DFT results

Crystal & Symmetry & System & Theory & Calculated band gap [eV] \\
\hline
ZnMoN$_{2}$ & P6$_{3}$/mmc, No. 194 & (11$\bar{2}$0) slab, 4.3 Å film & HSE06 & 0.72 \\